Relaxed structures from a DFT study of interstitial H near the interface of orthorhombic HfO2(100) on amorphous Al2O3

They can include metastable forms and reference structures, such as a clean host or a free molecule. Learned potentials proposed many of the starting structures, and made any amorphous part.

A periodic cell (Al108HHf100O362, net moment 1 μB), relaxed in HSE06:
571
Lattice="11.312 11.2991 0 -11.2096 11.2991 0 0 0 24.4026" pbc="T T T"
O -4.122 15.252 0.039
O 7.144 15.251 0.043
O -7.652 8.149 0.112
O 3.611 8.154 0.107
O -3.776 8.674 0.119
O 7.48 8.678 0.112
O -6.771 10.735 0.092
O 4.492 10.738 0.089
O -5.031 12.891 0.091
O 6.236 12.889 0.089
O 1.388 3.4 0.171
O -2.669 6.099 0.169
O 1.428 14.702 0.153
O -6.533 15.776 0.234
O 4.732 15.774 0.235
O -2.622 17.397 0.156
O 10.046 10.048 0.367
O -1.215 10.055 0.372
O -0.171 6.466 0.531
O -9.445 10.956 0.525
O 1.818 10.963 0.528
O -2.255 13.483 0.498
O 9.008 13.485 0.495
O -0.121 17.762 0.523
Hf -4.862 11.065 0.941
Hf 6.4 11.062 0.937
Hf -2.43 4.241 1.141
Hf 4.131 6.371 1.052
Hf -9.307 12.953 1.125
Hf 1.949 12.964 1.12
Hf -2.382 15.538 1.134
Hf 4.186 17.666 1.054
Hf -0.204 8.336 1.218
Hf -0.15 19.63 1.213
Hf 1.066 5.067 1.418
Hf 1.117 16.365 1.411
Hf -3.735 7.196 1.506
Hf -8.015 9.694 1.46
Hf 3.244 9.697 1.456
Hf -1.37 11.921 1.548
Hf 9.893 11.92 1.547
Hf -5.692 14.329 1.459
Hf 5.573 14.325 1.459
Hf -3.685 18.494 1.496
O -7.445 13.102 1.82
O 3.815 13.104 1.814
O -3.116 10.904 1.969
O 8.148 10.902 1.963
O -0.663 4.036 2.085
O 1.54 8.557 2.071
O -0.611 15.333 2.076
O 1.593 19.853 2.068
O -5.356 6.162 2.234
O 5.906 6.158 2.221
O -1.833 7.903 2.41
O -1.782 19.202 2.402
O 0.432 1.146 2.485
O 2.801 5.628 2.515
O -6.172 10.176 2.456
O 5.088 10.178 2.451
O 0.483 12.446 2.484
O -3.916 14.703 2.548
O 2.853 16.925 2.514
O 7.347 14.704 2.553
O -7.402 7.964 2.722
O 3.857 7.965 2.712
O -5.164 12.504 2.682
O 6.1 12.503 2.675
O 1.627 3.385 2.77
O -2.922 5.647 2.788
O -0.709 10.229 2.835
O 1.68 14.683 2.756
O -2.87 16.946 2.773
O -0.658 21.528 2.832
O 0.4 6.356 3.125
O -4.166 8.51 3.119
O 7.093 8.51 3.109
O -8.601 10.882 3.13
O 2.66 10.878 3.133
O 0.453 17.656 3.118
O -1.834 13.055 3.22
O 9.427 13.054 3.219
O -6.33 15.227 3.224
O 4.934 15.225 3.225
Hf -2.473 9.616 3.692
Hf 8.784 9.617 3.684
Hf -6.869 11.925 3.706
Hf 4.39 11.93 3.703
Hf -0.149 2.878 3.767
Hf -4.681 5.101 3.85
Hf 2.118 7.395 3.771
Hf -0.098 14.179 3.76
Hf -4.631 16.403 3.841
Hf 2.17 18.69 3.773
Hf 3.065 4.064 4.106
Hf -1.407 6.33 4.077
Hf -5.94 8.604 4.087
Hf 5.317 8.609 4.078
Hf -10.447 10.844 4.094
Hf 0.815 10.846 4.095
Hf -3.677 13.124 4.068
Hf 7.584 13.126 4.069
Hf 3.114 15.364 4.1
Hf -1.357 17.631 4.064
O 0.951 8.81 4.65
O -3.561 11.056 4.628
O 7.702 11.06 4.621
O -8.036 13.301 4.624
O 3.219 13.302 4.619
O 1.01 20.108 4.649
O -1.293 4.301 4.679
O -5.814 6.569 4.714
O 5.432 6.57 4.695
O -1.245 15.603 4.662
O 0.158 1.28 5.115
O 2.409 5.809 5.115
O -2.073 8.072 5.077
O -6.576 10.35 5.102
O 4.68 10.355 5.098
O 0.204 12.583 5.114
O 2.464 17.107 5.115
O -2.023 19.372 5.067
O -4.299 14.824 5.17
O 6.963 14.825 5.183
O -5.429 12.585 5.344
O 5.828 12.59 5.328
O 1.305 3.532 5.388
O -3.192 5.798 5.378
O -7.706 8.077 5.364
O 3.546 8.085 5.352
O -0.931 10.326 5.403
O 1.354 14.833 5.373
O -3.148 17.101 5.353
O -0.872 21.619 5.4
O -0.186 6.542 5.819
O -4.668 8.811 5.818
O 6.586 8.817 5.802
O -9.174 11.041 5.83
O 2.076 11.045 5.833
O -2.416 13.315 5.826
O 8.844 13.317 5.83
O -6.895 15.572 5.845
O 4.363 15.576 5.837
O -0.137 17.841 5.81
Hf -2.555 4.058 6.406
Hf 4.206 6.332 6.385
Hf -0.299 8.591 6.38
Hf -4.775 10.849 6.368
Hf 6.481 10.855 6.363
Hf -9.261 13.072 6.379
Hf 1.99 13.079 6.379
Hf -2.504 15.362 6.39
Hf 4.268 17.622 6.396
Hf -0.248 19.887 6.376
Hf 0.96 5.117 6.718
Hf -3.53 7.376 6.722
Hf -8.013 9.644 6.727
Hf 3.247 9.649 6.724
Hf -1.27 11.905 6.708
Hf 9.987 11.895 6.71
Hf -5.741 14.148 6.731
Hf 5.506 14.146 6.728
Hf 1.008 16.413 6.711
Hf -3.481 18.681 6.697
O 6.046 6.22 7.247
O -0.735 3.96 7.315
O -5.204 6.212 7.282
O 1.528 8.538 7.285
O 8.284 10.745 7.283
O -2.977 10.763 7.3
O -7.444 12.982 7.292
O 3.81 12.983 7.28
O -0.682 15.253 7.291
O 1.578 19.834 7.286
O 0.478 1.091 7.714
O 2.728 5.637 7.694
O 0.515 12.407 7.718
O -3.969 14.69 7.746
O 2.776 16.94 7.696
O -1.712 19.208 7.736
O -1.762 7.92 7.752
O -6.217 10.151 7.773
O 5.043 10.153 7.77
O 7.272 14.694 7.766
O 1.61 3.357 8.027
O -2.83 5.629 8
O -7.366 7.901 7.979
O 3.889 7.907 7.966
O -0.641 10.153 7.995
O -5.083 12.426 8.004
O 6.17 12.431 7.974
O 1.655 14.667 8.015
O -2.796 16.933 7.957
O -0.593 21.441 8
O 0.39 6.277 8.439
O 7.158 8.454 8.449
O 0.438 17.55 8.443
O -4.101 8.471 8.465
O -8.561 10.732 8.497
O 2.694 10.737 8.491
O -1.835 13.034 8.476
O 9.443 13.007 8.459
O -6.316 15.24 8.482
O 4.925 15.259 8.466
Hf -0.187 2.812 9
Hf -4.651 5.085 9.015
Hf 2.118 7.351 8.979
Hf -2.428 9.668 9.043
Hf 8.819 9.661 9.045
Hf -6.828 11.85 9.019
Hf 4.431 11.851 9.015
Hf -0.141 14.136 9.018
Hf -4.612 16.418 8.986
Hf 2.168 18.641 8.979
Hf -10.43 10.75 9.283
Hf 0.833 10.762 9.284
Hf -1.369 17.648 9.327
Hf 3.092 3.971 9.356
Hf -1.393 6.355 9.359
Hf -5.894 8.519 9.381
Hf 5.368 8.516 9.38
Hf -3.636 13.123 9.403
Hf 7.61 13.153 9.387
Hf 3.134 15.287 9.351
O -5.884 6.484 9.842
O 5.334 6.478 9.814
O 0.931 8.759 9.906
O 7.693 11.088 9.938
O -8.011 13.223 9.922
O 3.227 13.237 9.892
O 0.992 20.043 9.909
O -3.579 11.093 9.958
O -1.192 15.623 9.973
O -0.998 4.382 10.071
O 2.42 5.701 10.208
O 2.474 17.021 10.224
O 0.195 1.176 10.284
O 0.238 12.483 10.286
O -4.232 14.864 10.331
O -2.023 8.077 10.4
O -1.947 19.375 10.39
O -6.525 10.284 10.482
O 4.718 10.264 10.474
O 6.745 14.807 10.468
O -3.188 17.146 10.51
O -3.206 5.779 10.571
O -7.736 8.017 10.637
O 3.496 8.015 10.628
O -0.996 10.377 10.595
O 10.285 10.364 10.607
O 1.359 3.426 10.714
O -5.491 12.621 10.687
O 5.744 12.559 10.653
O 1.344 14.754 10.678
O -4.532 8.83 11.025
O 6.731 8.833 10.994
O 8.86 13.213 11.144
O -2.371 13.312 11.148
O -0.197 6.625 11.197
O -9.161 10.86 11.176
O 2.097 10.878 11.172
O -6.887 15.513 11.215
O 4.297 15.524 11.218
O -0.148 17.872 11.17
Hf -2.685 3.92 11.419
Hf -9.33 12.838 11.494
Hf 1.939 12.857 11.487
Hf 4.057 6.248 11.602
Hf -0.247 8.716 11.632
Hf -2.622 15.43 11.618
Hf 4.138 17.54 11.608
Hf -0.193 19.982 11.621
Hf -4.77 10.814 11.681
Hf 6.496 10.802 11.652
Hf 0.753 5.005 11.827
Hf -3.436 7.392 11.923
Hf 0.855 16.321 11.87
Hf -3.378 18.669 11.932
Hf -7.88 9.496 12.088
Hf 3.377 9.504 12.079
Hf -1.227 11.914 12.133
Hf 5.435 14.055 12.111
Hf 10.041 11.85 12.165
Hf -5.903 14.018 12.191
O 5.865 6.778 12.322
O -5.337 6.716 12.363
O -0.807 15.389 12.625
O -0.952 4.172 12.703
O 2.295 5.913 12.676
O -2.871 10.641 12.668
O 8.401 10.598 12.667
O -7.82 13.248 12.745
O 3.471 13.271 12.695
O 2.403 17.203 12.708
O 1.488 8.515 12.764
O 1.55 19.79 12.766
O 0.382 1.65 12.885
O 0.457 12.928 12.893
O -4.132 14.667 12.935
O 7.173 14.735 12.945
O -1.616 8.073 13.12
O -0.204 10.319 13.088
O 6.187 12.239 13.139
O -2.92 16.967 13.063
O -1.57 19.34 13.095
O -0.135 21.593 13.09
O -6.065 9.763 13.156
O 5.191 9.773 13.154
O -5.131 12.213 13.179
H -1.946 5.319 13.273
O -2.845 5.738 13.268
O -7.44 7.665 13.392
O 3.789 7.667 13.387
O -3.895 8.215 13.805
O 7.356 8.183 13.82
O -1.867 1.943 13.893
Al -0.349 2.962 13.929
O 1.327 3.875 13.851
Al 5.593 7.746 13.864
Al -5.648 7.757 13.872
O -8.399 10.397 13.874
O 2.861 10.413 13.861
O -1.81 13.243 13.882
Al -0.276 14.256 13.911
O 1.42 15.156 13.865
Al 2.078 7.136 14.005
Al 8.629 9.449 14.049
Al -2.621 9.49 14.041
Al 2.155 18.428 14.019
Al 2.845 2.892 14.149
Al 2.961 14.189 14.121
O -6.833 15.073 14.108
O 4.469 15.1 14.088
Al 1.193 9.898 14.161
Al 1.249 21.168 14.175
Al -3.314 14.011 14.329
Al 7.96 14.055 14.335
O 0.371 17.639 14.436
O 0.28 6.356 14.47
Al -3.561 17.023 14.704
Al -1.067 18.617 14.703
O 5.896 6.047 14.777
O -5.351 6.066 14.814
Al -1.112 7.387 14.762
Al -4.844 11.635 14.807
Al 6.437 11.655 14.773
Al -3.62 5.758 14.901
Al -7.063 9.916 14.986
Al 4.21 9.929 14.96
Al 4.442 5.141 15.175
O -3.518 10.514 15.238
O 7.746 10.513 15.216
Al 4.506 16.439 15.18
O 2.73 5.791 15.314
O 1.563 8.407 15.258
O 2.801 17.091 15.335
O 1.637 19.688 15.266
Al 0.957 4.946 15.382
O -1.272 9.073 15.393
O -3.15 15.425 15.382
Al 1.028 16.232 15.37
O -1.212 20.308 15.362
O -3.174 4.134 15.457
O -6.005 8.497 15.466
O 5.232 8.488 15.455
O -4.244 13.111 15.467
O 7.028 13.129 15.456
O -8.952 13.44 15.528
O 2.421 13.424 15.514
O -0.491 3.836 15.584
O -10.495 10.939 15.606
O 0.784 10.971 15.601
O -0.437 15.146 15.553
O -2.316 17.861 15.705
O -2.349 6.633 15.789
O -6.224 11.296 15.778
O 5.061 11.299 15.755
O -8.039 9.911 16.504
O 3.229 9.928 16.482
Al -9.6 12.222 16.494
Al 1.733 12.226 16.47
Al -0.271 9.97 16.567
Al -1.872 15.294 16.615
Al -0.246 21.223 16.555
Al -1.892 3.938 16.697
O 4.41 4.867 16.928
Al 2.211 8.626 16.909
Al -3.073 10.278 16.931
Al 8.163 10.262 16.91
O 4.478 16.166 16.935
Al 2.253 19.911 16.926
Al -5.163 8.126 16.979
Al 6.079 8.112 16.96
O 1.153 5.229 17.207
Al -3.912 13.293 17.159
Al 7.348 13.286 17.152
O -2.165 13.637 17.239
O 1.207 16.511 17.198
O -2.221 2.295 17.314
O -3.438 8.616 17.333
O 7.815 8.589 17.279
O -4.615 6.427 17.392
O 9.758 10.835 17.411
O -1.478 10.889 17.43
Al 4.343 10.975 17.447
O -4.596 17.733 17.403
Al 2.903 5.655 17.46
Al -6.944 10.979 17.463
Al 2.958 16.941 17.454
Al -2.691 18.157 17.632
Al -2.719 6.881 17.693
O 3.095 7.375 17.732
O -3.934 11.607 17.736
O 7.295 11.592 17.705
O 0.54 12.708 17.712
O 3.133 18.659 17.748
O 0.428 1.359 17.757
O 0.73 9.165 17.784
O -8.436 11.973 17.817
O 2.853 11.964 17.826
O 0.765 20.443 17.784
O -5.944 9.393 17.896
O 5.33 9.398 17.886
O -4.799 14.511 17.886
O 6.47 14.505 17.898
Al -5.308 16.144 17.888
Al 5.963 16.14 17.899
O -2.261 5.069 17.999
O -2.254 16.365 17.962
Al -1.123 12.531 18.157
O -0.929 18.438 18.23
O -0.964 7.165 18.259
Al 10.081 12.436 18.28
Al 0.216 5.859 18.583
Al 0.257 17.136 18.567
O -6.182 11.587 18.988
O 5.086 11.579 18.997
Al -9.577 12.405 19.147
Al 1.695 12.397 19.137
O 3.1 5.353 19.278
Al 0.058 8.344 19.289
O 3.144 16.635 19.277
Al 0.086 19.617 19.275
Al -4.345 11.407 19.448
Al 6.924 11.423 19.423
O 1.227 7.009 19.46
O 1.253 18.282 19.466
Al -6.291 9.213 19.582
Al 4.991 9.234 19.578
O 1.672 2.86 19.719
O -3.307 6.802 19.706
Al 3.058 7.248 19.733
O -1.074 13.396 19.74
O 1.711 14.146 19.721
O -5.387 16.24 19.653
O 5.879 16.239 19.659
O -3.262 18.091 19.703
Al 3.092 18.527 19.733
O -1.095 2.156 19.785
O -0.431 4.765 19.798
O -6.292 7.471 19.841
O 4.978 7.49 19.84
O -8.065 9.181 19.814
O 3.215 9.199 19.816
O -0.411 16.022 19.755
O 0.527 11.156 19.942
O 8.848 11.517 19.904
Al -2.215 16.43 19.935
Al -2.242 5.141 19.959
O -10.733 11.16 19.958
O -1.464 8.89 20.133
O -2.51 11.466 20.052
O -1.43 20.181 20.116
Al 3.042 3.893 20.223
Al 3.086 15.177 20.222
O -3.182 3.718 20.312
Al -4.982 6.455 20.333
Al 6.276 6.457 20.323
O -4.875 9.98 20.34
O 6.429 9.997 20.332
O -4.459 12.931 20.347
O 6.848 12.926 20.348
O -6.785 14.138 20.306
O 4.482 14.131 20.302
O -3.131 14.991 20.296
Al 0.101 3.226 20.414
Al -6.779 12.387 20.427
Al 4.472 12.382 20.426
Al 0.118 14.487 20.385
Al -4.973 14.681 20.447
O -8.463 11.864 20.488
O 2.792 11.869 20.492
Al 6.297 14.677 20.451
Al -1.056 10.579 20.647
Al 10.224 10.554 20.642
Al -2.666 13.264 20.621
Al 8.627 13.305 20.62
Al -9.214 10.221 20.726
Al 2.05 10.226 20.729
O 0.829 8.928 20.963
O 0.858 20.227 20.954
Al -2.388 7.693 21.136
Al -2.343 18.976 21.126
O -1.987 5.994 21.569
O -1.931 17.277 21.551
O 3.028 7.166 21.785
O 3.07 18.459 21.786
O 2.511 4.299 21.918
O 5.034 11.611 21.944
O 2.555 15.585 21.915
O -3.551 8.702 22.032
O 7.712 8.696 22.027
O -6.228 11.61 21.951
O 0.227 2.769 22.117
O -4.872 6.248 22.067
Al -4.957 10.267 22.09
Al 6.307 10.274 22.084
O 0.252 14.049 22.094
O -4.825 17.549 22.059
O -5.027 14.823 22.262
O 6.242 14.814 22.266
O 0.465 6.348 22.435
Al 0.275 8.104 22.397
O -8.496 10.078 22.402
O 2.767 10.085 22.405
O -0.99 10.556 22.398
O 10.245 10.555 22.39
O -2.521 13.367 22.39
O 8.757 13.366 22.39
O 0.516 17.631 22.431
Al 0.327 19.386 22.389
O -5.989 8.872 22.541
O 5.274 8.88 22.527
Al 2.125 5.902 22.632
Al 2.176 17.187 22.633
Al -7.688 8.532 22.79
Al 3.577 8.54 22.786
Al 1.798 2.991 22.908
O -1.434 7.984 22.893
Al 1.824 14.277 22.891
O -1.382 19.271 22.879
Al -4.7 7.766 23.105
Al 6.557 7.767 23.096
Al -7.575 11.449 23.1
Al 3.687 11.454 23.099
Al -1.239 6.001 23.294
Al -1.193 17.291 23.28
Al -1.109 2.477 23.409
Al -2.449 9.567 23.393
Al 8.81 9.561 23.385
O -3.861 10.847 23.385
O 7.404 10.85 23.375
O -8.479 12.911 23.399
O 2.773 12.911 23.39
Al -3.976 13.793 23.358
Al -1.073 13.77 23.405
Al 7.303 13.789 23.365
Al -5.187 16.276 23.388
Al 6.078 16.27 23.392
O -1.255 4.226 23.777
O 0.82 8.918 23.824
Al 0.266 10.66 23.796
O -1.209 15.52 23.769
O 0.867 20.212 23.812
Al 0.311 21.953 23.791
O -0.146 1.107 24.216
O -0.094 12.413 24.218
O -5.366 6.666 24.322
O 5.889 6.671 24.313
O 2.421 5.825 24.357
O 2.476 17.12 24.356
